First-principles data

At the DFT-HSE06 level, TbAlS₃ [R3m] (remark: 4f levels left out) shows a computed band gap of 2.81 eV.

At the DFT-PBE level, K₃P₂Cl₉ [P321] shows a computed band gap of 2.92 eV.